Within DFT (PBEsol), KBaP (space group F-43m) (remark: doubtful) is found to have a direction-averaged optical dielectric constant of 6.186 and a directionally averaged long-wavelength refractive index of 2.487.
Ga2NSb (space group Pmc21) (6 GPa) was studied in DFT-LDA, where its electronic density of states near the Fermi level (within about 0.2 eV) equals 0.208 states/eV per atom.
Within r²SCAN+rVV10, SrPb2O2Br2 (space group C2/m) (remark: without LO-TO splitting) is found to have an ω_max(Γ) of 421 cm^-1.
chalcopyrite AgInS2 (space group I-42d) (biaxial ε_∥ = -1.5%, (001) plane) was studied in AM05, where its calculated min. direct gap equals 0.416 eV. In experiments on unstrained AgInS2 (chalcopyrite, I-42d), the band gap is 1.88 eV (300 K, direct).
Ba2Bi2O5 (space group P4/mmm) was studied in DFT (PBEsol) (remark: without LO-TO splitting), where its ω_max(Γ) equals 572 cm^-1.
Na3RbAg2Bi2 (space group Pm) was studied in DFT-LDA, where its volume per atom equals 28.2 Å^3/atom.
kesterite-type Cu2ZnGeTe4 (biaxial ε_∥ = +1%, (110) plane) was studied in r2SCAN meta-GGA (remark: without LO-TO splitting), where its ω_max(Γ) equals 211 cm^-1.
Within HSE06 hybrid DFT, ordered Ga0.5Al0.5As (space group Pmm2) is found to have a calculated min. direct gap of 2.015 eV.
Within DFT (PBEsol), HfAuAl (space group F-43m) is found to have a VRH Poisson's ratio of 0.298, a v_L (polycrystal) of 4.432 km s⁻¹, a transverse wave speed c_T in a polycrystalline solid of 2.375 km s⁻¹ and a Debye characteristic temperature from elastic data of 290.7 K.
Within r2SCAN meta-GGA, ordered Pd2Ge0.5Si0.5 (space group P4mm) is found to have a formation energy from the elements of -0.55 eV atom⁻¹.
Within MACE-MPA-0 (machine-learned potential), MgAg2SiTe4 (space group I-42m) is found to have a C44 of 15.97 GPa, a VRH Poisson's ratio of 0.356, a v_L (polycrystal) of 3.260 km s⁻¹, a transverse wave speed c_T in a polycrystalline solid of 1.542 km s⁻¹ and a Debye characteristic temperature from elastic data of 162.2 K.
Within r2SCAN meta-GGA, TiV2Ru (space group F-43m) (at 3 GPa) is found to have an electronic density of states near the Fermi level (within about 0.2 eV) of 1.118 states/eV per atom and a mean carrier speed at the Fermi energy of 3.842 10⁵ m/s.
Within GAM, BaAu2SnTe4 (space group I222) (remark: doubtful: it relaxed to a cell whose proportions differ from the given one's by over 8%) is found to have a formation energy from the elements of -0.50 eV atom⁻¹.
Within HISS+SOC, BeCd2ZnTe4 (space group I-4) is found to have a calculated energy gap of 2.28 eV.
Within MS-B86bl, MgHfZn6 (space group P4/mmm) is found to have an electronic density of states near the Fermi level (within about 0.2 eV) of 0.496 states/eV per atom.
Within DFT (PBEsol), BaIrGe (space group P4/nmm) (biaxial ε_∥ = -1.5%, (001) plane) is found to have a lowest optical phonon frequency at Γ (imaginary shown as negative) of 66.59 cm^-1.
In3SiCN3 (space group Pm) was studied in DFT (PBEsol), where its formation energy from the elements equals -0.11 eV atom⁻¹.
HfTiZr2S6Se2 (space group Cm) was studied in MACE-MPA-0+D3(BJ) (machine-learned potential), where its formation energy from the elements equals -1.51 eV atom⁻¹.
ordered Mg0.4Zn0.6Se (space group R3m) was studied in DD-r²SCANH+SOC, where its calculated min. direct gap equals 3.130 eV.
Within PET-OMAD-S (machine-learned potential), Cs2Rb2BeP2 (space group R-3m) is found to have a C44 of 2.27 GPa, a VRH Poisson's ratio of 0.372, a v_L (polycrystal) of 2.551 km s⁻¹, a transverse wave speed c_T in a polycrystalline solid of 1.153 km s⁻¹ and a Debye characteristic temperature from elastic data of 116.2 K.
Within PBEsol+DMFT, NiAuAl2 (space group P3m1) is found to have a largest screened d-shell local moment in the paramagnetic phase of 0.078 Bohr magnetons, a maximum equal-time d-shell moment of 0.959 Bohr magnetons and a ratio of the quasiparticle effective mass to the band mass of 1.227.
Within DFT (PBEsol), Hf4ZnSnO2 (space group P-6m2) is found to have an electronic density of states near the Fermi level (within about 0.2 eV) of 0.594 states/eV per atom, a Voigt–Reuss–Hill shear modulus of 49.75 GPa, an E_VRH of 133.9 GPa, a C11 of 201.9 GPa, a C12 of 83.66 GPa and a C13 of 134.0 GPa.
Ag2CaSnCl6 (space group R3) was studied in PET-MAD-S 1.6 (machine-learned potential) (remark: without LO-TO splitting), where its ω_max(Γ) equals 233 cm^-1.
CoPtSe4 (space group P2/m) (ε_[010] = +1.5%, uniaxial) was studied in r²SCAN+rVV10, where its electronic density of states near the Fermi level (within about 0.2 eV) equals 0.284 states/eV per atom, its energy difference ΔE with respect to the unstrained lattice equals 1.874 meV per atom and its longitudinal stress in uniaxial tension (+) or compression (−) equals 2.116 GPa.